## Zn<sub>2</sub>SnO<sub>4</sub> (Cmmm, #65), (110) face, 4.8 Å thick
GW (G₀W₀@r2SCAN) results
computed minimum direct band gap: 4.465 eV

## SrCu<sub>2</sub>SnSb<sub>2</sub> (P-3m1, #164), neutral tin on the strontium site, 24-atom cell, chemical potentials of the pure elements
BEEF-vdW results
remark: doubtful: it includes the strain energy of another functional's geometry
ΔE<sub>f</sub>: 2.4 eV

## cubic KBiO<sub>3</sub> (Pn-3, #201)
r2SCAN results
computed largest spacing between adjacent energy levels near the Fermi level: 1.170 eV
computed highest occupied to lowest unoccupied eigenvalue gap: 1.170 eV
measured: KBiO3 (phase not stated): band gap = 2.04 eV

## HfZrBiSb (P-3m1), (11-20) surface, 6.2 Å film
LDA results
density of states N(E) averaged over approximately E<sub>F</sub> ± 0.2 eV: 0.579 states/eV per atom

## Ta<sub>3</sub>In (Pm-3n, #223), neutral indium on the tantalum site, 32-atom simulation cell, Ta-rich chemical potentials
SOGGA11 results
remark: doubtful: it includes the strain energy of another functional's geometry
ΔE<sub>f</sub>: -0.3 eV

## CaScAuTe<sub>3</sub> (P2<sub>1</sub>/m, #11), (010) face, 10.3 Å thick
HSE06 results
remark: doubtful: it includes the strain energy of another functional's geometry
surface energy per unit area: 0.5 J m-2

## Ga3Al3PAs5 (Pmm2), neutral P-on-Al antisite (site 1 of 2), 24-atom cell, from the pure elements
LDA results
ΔE<sub>f</sub>: 2.6 eV

## RhCoPt<sub>2</sub> (R-3m, #166), (11-20) face, 5.4 Å thick
PBEsol results
work function: 5.1 eV

## NbPd<sub>9</sub>Al<sub>2</sub> (P4/mmm, #123), indium incorporated on the palladium sublattice (site 2 of 4), 1 of 36 replaced
HISS results
density of states N(E) averaged over approximately E<sub>F</sub> ± 0.4 eV: 0.144 states/eV per atom

## Fe<sub>6</sub>Co (R-3m, #166)
HSE06 results
computed E<sub>g</sub>: 0.0 eV

## CsCl-type CaHg (Pm-3m, #221), (110) face, 13.1 Å thick
CHGNet 0.3.0 (machine-learned potential) results
surface energy per unit area: 0.3 J m-2

## Zr6FeSn2 (P-62m)
LDA results
density of states N(E) averaged over approximately E<sub>F</sub> ± 0.4 eV: 1.065 states/eV per atom

## CdZnSSe (P3m1, #156), neutral selenium vacancy (site 1 of 4), 48-atom cell, chemical potentials of the pure elements
LDA results
remark: doubtful: it includes the strain energy of another functional's geometry
ΔE<sub>f</sub>: 2.5 eV

## AgAlSe<sub>2</sub>O<sub>8</sub> (C2/m, #12), tantalum incorporated on the selenium sublattice, 1 of 8 replaced
r2SCAN+D3(BJ) results
substitution energy E<sub>sub</sub>: -6.3 eV

## NbSiSe (P4/nmm, #129)
HSE06+D3(BJ) results
density of states N(E) averaged over approximately E<sub>F</sub> ± 0.2 eV: 0.316 states/eV per atom

## Ti2SnO6 (P-31m)
HISS+SOC results
computed minimum direct band gap: 4.844 eV

## Co<sub>2</sub>NiAgAl<sub>4</sub> (Cmmm, #65), neutral aluminum on the nickel site, calculated in a cell of 32 atoms
PBEsol results
density of states N(E) averaged over approximately E<sub>F</sub> ± 0.4 eV: 0.481 states/eV per atom

## La5Ge2Te (Fmmm), neutral Te vacancy, 32-atom cell, from the pure elements
PBEsol results
ΔE<sub>f</sub>: 4.1 eV

## NaBiHf<sub>2</sub>O<sub>6</sub> (C2/m, #12), lutetium incorporated on the hafnium sublattice, 1 of 6 replaced
r2SCAN+D3(BJ) results
computed largest spacing between adjacent energy levels near the Fermi level: 2.975 eV
computed highest occupied to lowest unoccupied eigenvalue gap: 0.376 eV

## TaRuCoPt (Pmmm, #47), iron incorporated on the cobalt sublattice, 1 of 8 replaced
r2SCAN results
density of states N(E) averaged over approximately E<sub>F</sub> ± 0.4 eV: 0.560 states/eV per atom
near-E<sub>F</sub> spin polarization: -32.08 %
net μ<sub>spin</sub> per cell: 13.59 Bohr magnetons
largest single-site spin moment (m<sub>max</sub>): 2.790 Bohr magnetons

## Ta<sub>4</sub>MoC<sub>4</sub> (I4/m, #87), (100) face, 13.8 Å thick
HSE06 results
remark: doubtful: it includes the strain energy of another functional's geometry
surface energy per unit area: 2.8 J m-2

## Cs2IrOCl5 (Cmcm), (001) surface, 12.9 Å film
r2SCAN results
computed E<sub>g</sub>: 1.4 eV

## NbPdSi (Pnma, #62), lithium incorporated on the silicon sublattice, x_Li = 12.5%
r2SCAN+rVV10 results
density of states N(E) averaged over approximately E<sub>F</sub> ± 0.4 eV: 0.503 states/eV per atom

## WTaAs3 (C2/m), (100) surface, 11.0 Å film
HSE12s results
computed E<sub>g</sub>: 0.0 eV

## YSc<sub>2</sub>Zn (P4mm, #99)
HSE06 results
density of states N(E) averaged over approximately E<sub>F</sub> ± 0.4 eV: 0.985 states/eV per atom

## Nd1 P2 Rh2 (P4/nmm, tetragonal)
PBEsol results
formation energy per atom: -1.2 eV/atom

## Li<sub>2</sub>In<sub>2</sub>SiS<sub>6</sub> (Cc, #9), neutral indium vacancy (site 2 of 2), calculated in a cell of 44 atoms
DD-RSH-CAM results
computed largest spacing between adjacent energy levels near the Fermi level: 1.866 eV
computed highest occupied to lowest unoccupied eigenvalue gap: 1.752 eV
net μ<sub>spin</sub> per cell: 1 Bohr magnetons
largest single-site spin moment (m<sub>max</sub>): 0.537 Bohr magnetons
measured: undoped Li2In2SiS6 (Cc): band gap = 3.61 eV

## GeSb<sub>4</sub>Se<sub>7</sub> (P-3m1, #164), bromine incorporated on the selenium sublattice (site 3 of 4), 1 of 28 replaced
r2SCAN results
remark: doubtful: it includes the strain energy of another functional's geometry
substitution energy E<sub>sub</sub>: 0.2 eV

## V<sub>2</sub>WFe (Fm-3m, #225), neutral tungsten vacancy, calculated in a cell of 32 atoms
r2SCAN results
remark: doubtful: the average over energy may be far from the value at the Fermi level itself, and can even change the other way
density of states N(E) averaged over approximately E<sub>F</sub> ± 0.4 eV: 0.628 states/eV per atom

## Mg<sub>2</sub>HgZnS<sub>4</sub> (R3m, #160)
PET-OMat-S (machine-learned potential) results
formation energy per atom: -0.9 eV/atom

## CrRh7 (Fm-3m), Mn substituting for Cr, 1 in 4
r2SCAN results
cell parameter a: 7.591 angstrom
average of the 12 shortest interatomic distances from the doping site: 2.702 angstrom
change in average atomic volume: 0.060 %

## Bi<sub>2</sub>Si<sub>2</sub>O<sub>7</sub> (C2/m, #12), (110) face, 5.6 Å thick
r2SCAN results
ionisation energy: 6.5 eV